- As1 Be2 P3 Si2 in Pm, P1 order with 50% unlike pairs: HSE06 heat of formation -0.33 eV per atom